amorphous InGaZnO<sub>4</sub> generated with a cooling rate of 270 K/ps, O atom (bonded to 1 In, 1 Ga and 2 Zn; 2.65 Å from the defect) at an O vacancy (charge 0; the missing O was bonded to 1 Ga and 2 Zn; nearest metals Ga at 1.5 Å, Zn at 1.7 Å, Zn at 1.9 Å, Ga at 2.7 Å and Ga at 2.7 Å); DFT (r2SCAN) (remark: such values missed their lab check; a learned potential made the glass; includes a lasting rearrangement of the glass); ¹⁷O NMR quadrupolar coupling parameter C_Q -2.33 MHz; quadrupolar asymmetry parameter η<sub>Q</sub> 0.45
amorphous mixed oxide of indium, gallium and zinc in the atomic proportions 10:1:1, O atom (bonded to 3 In and 1 Zn at 2.13 to 2.25 Å), defect-free, quenched sample 1; LAK on r²SCAN geometries (remark: such values missed their lab check; a learned potential made the glass); ¹⁷O NMR quadrupolar coupling parameter C_Q 1.87 MHz
amorphous mixed oxide of indium, gallium and zinc in the atomic proportions 1:2:1, O atom (bonded to 2 Ga and 1 Zn; 3.85 Å from the defect) at interstitial H (charge -1; as H on metal; nearest metals Zn at 1.5 Å, Ga at 2.1 Å, In at 3.3 Å, Zn at 3.4 Å and Ga at 3.5 Å); HSE06 on r²SCAN geometries (remark: such values missed their lab check; a learned potential made the glass; usually not the lowest form at this charge; includes a lasting rearrangement of the glass); ¹⁷O NMR quadrupolar coupling parameter C_Q 6.27 MHz
amorphous mixed oxide of indium, gallium and zinc in the atomic proportions 1:1:4, O atom (bonded to 2 In and 2 Zn; 3.54 Å from the defect) at an O vacancy (charge 0; the missing O was bonded to 2 In and 2 Zn; nearest metals In at 1.8 Å, In at 2.2 Å, Zn at 2.4 Å, Zn at 3.0 Å and Zn at 3.4 Å); DFT (r2SCAN) (remark: such values missed their lab check; a learned potential made the glass; it may ionize in a larger cell); ¹⁷O NMR quadrupolar coupling parameter C_Q 2.34 MHz; quadrupolar asymmetry parameter η<sub>Q</sub> 0.79
amorphous In-Ga-Zn oxide (In:Ga:Zn = 2:1:1), O atom (bonded to 1 In and 3 Zn; 3.08 Å from the defect) at interstitial H (charge +1; as a hydroxyl; nearest metals Zn at 2.4 Å, Ga at 2.5 Å, In at 2.6 Å, In at 2.7 Å and In at 2.7 Å); LAK on r²SCAN geometries (remark: such values missed their lab check; a learned potential made the glass); ¹⁷O NMR quadrupolar coupling parameter C_Q -2.60 MHz
amorphous In-Ga-Zn oxide (In:Ga:Zn = 3:1:2), O atom (bonded to 1 In and 3 Zn at 1.99 to 2.08 Å), defect-free, quenched sample 6; HSE06 on r²SCAN geometries (remark: such values missed their lab check; a learned potential made the glass; the sign means little, as η is near 1); ¹⁷O NMR quadrupolar coupling parameter C_Q 2.50 MHz
a-GaZnO (Ga:Zn = 1:5), O atom (bonded to 4 Zn; 3.05 Å from the defect) at an O vacancy (charge 0; the missing O was bonded to 4 Zn; nearest metals Zn at 1.6 Å, Zn at 1.7 Å, Zn at 1.7 Å, Zn at 1.9 Å and Zn at 3.7 Å); DFT (r2SCAN) (remark: such values missed their lab check; a learned potential made the glass); ¹⁷O NMR quadrupolar coupling parameter C_Q -1.90 MHz; quadrupolar asymmetry parameter η<sub>Q</sub> 0.76
amorphous mixed oxide of indium, gallium and zinc in the atomic proportions 4:2:3, O atom (bonded to 2 In and 2 Ga at 1.88 to 2.44 Å), defect-free, quenched sample 5; HSE06 on r²SCAN geometries (remark: such values missed their lab check; a learned potential made the glass); ¹⁷O NMR quadrupolar coupling parameter C_Q 4.72 MHz
amorphous mixed oxide of indium, gallium and zinc in the atomic proportions 1:1:2, O atom (bonded to 1 Ga and 2 Zn; 3.05 Å from the defect) at an O vacancy holding one H (charge +1; as H on metal; the missing O was bonded to 2 In and 2 Zn; nearest metals Zn at 1.9 Å, In at 2.1 Å, In at 2.5 Å, Zn at 3.0 Å and Ga at 3.4 Å); DFT (r2SCAN) (remark: such values missed their lab check; a learned potential made the glass); ¹⁷O NMR quadrupolar coupling parameter C_Q 5.16 MHz; quadrupolar asymmetry parameter η<sub>Q</sub> 0.45
a-GaZnO (Ga:Zn = 2:1), O atom (bonded to 1 Ga and 2 Zn at 1.80 to 1.98 Å), defect-free, quenched sample 1; r²SCAN with semicore states (remark: such values missed their lab check; a learned potential made the glass); ¹⁷O NMR quadrupolar coupling parameter C_Q 4.90 MHz
amorphous In-Ga-Zn oxide (In:Ga:Zn = 4:1:1), O atom (bonded to 2 In and 2 Zn; to 2 In and 1 Zn without the defect; 3.87 Å from the defect) at interstitial H (charge -1; as a hydroxyl; nearest metals Ga at 2.5 Å, Zn at 2.7 Å, In at 2.7 Å, Zn at 3.1 Å and In at 3.2 Å); HSE06 on r²SCAN geometries (remark: such values missed their lab check; a learned potential made the glass; it may ionize in a larger cell; metals trap two of the electrons, and in HSE06 such forms are almost never as stable as charge +1); ¹⁷O NMR quadrupolar coupling parameter C_Q 2.82 MHz
amorphous In-Ga oxide (In:Ga = 1:5), O atom (bonded to 2 In and 2 Ga; 2.78 Å from the defect) at an O vacancy (charge +2; the missing O was bonded to 1 In and 2 Ga; nearest metals Ga at 2.0 Å, In at 2.4 Å, Ga at 2.5 Å, Ga at 3.4 Å and Ga at 3.7 Å); LAK on r²SCAN geometries (remark: such values missed their lab check; a learned potential made the glass; the structure isn't a minimum in HSE06; includes a lasting rearrangement of the glass); ¹⁷O NMR quadrupolar coupling parameter C_Q -2.99 MHz
amorphous mixed oxide of indium, gallium and zinc in the atomic proportions 2:1:2, O atom (bonded to 1 In, 1 Ga and 2 Zn; 3.99 Å from the defect) at interstitial H (charge -1; as H on metal; nearest metals Ga at 1.6 Å, Ga at 2.1 Å, Zn at 2.9 Å, Ga at 3.2 Å and Ga at 3.2 Å); DFT (r2SCAN) (remark: such values missed their lab check; a learned potential made the glass; usually not the lowest form at this charge); ¹⁷O NMR quadrupolar coupling parameter C_Q 3.09 MHz; quadrupolar asymmetry parameter η<sub>Q</sub> 0.25
amorphous mixed oxide of indium, gallium and zinc in the atomic proportions 2:1:3, O atom (bonded to 2 In and 1 Zn; 3.17 Å from the defect) at an O vacancy (charge +2; the missing O was bonded to 2 In and 2 Zn; nearest metals Zn at 2.5 Å, Zn at 2.5 Å, In at 2.5 Å, In at 3.0 Å and Zn at 3.1 Å); DFT (r2SCAN) (remark: such values missed their lab check; a learned potential made the glass); ¹⁷O NMR quadrupolar coupling parameter C_Q -5.25 MHz; quadrupolar asymmetry parameter η<sub>Q</sub> 0.43
amorphous In-Ga-Zn oxide (In:Ga:Zn = 5:1:6), O atom (bonded to 1 In and 2 Zn; 2.84 Å from the defect) at an O vacancy (charge 0; the missing O was bonded to 4 In; nearest metals In at 1.5 Å, In at 2.1 Å, In at 2.2 Å, In at 2.6 Å and Zn at 3.7 Å); HSE06 on r²SCAN geometries (remark: such values missed their lab check; a learned potential made the glass); ¹⁷O NMR quadrupolar coupling parameter C_Q -6.01 MHz
amorphous Ga2O3, O atom (of a hydroxyl; neighbours Ga at 1.92 Å (which has 4 O), Ga at 2.06 Å (5 O); H at 0.981 Å; 0.98 Å from the defect) at interstitial H (charge -1; as a hydroxyl; nearest metals Ga at 2.4 Å, Ga at 2.5 Å, Ga at 2.5 Å, Ga at 2.6 Å and Ga at 2.9 Å); HSE06 on r²SCAN geometries (remark: such values missed their lab check; a learned potential made the glass; metals trap two of the electrons, and in HSE06 such forms are almost never as stable as charge +1); ¹⁷O NMR quadrupolar coupling parameter C_Q 6.36 MHz; quadrupolar asymmetry parameter η<sub>Q</sub> 0.73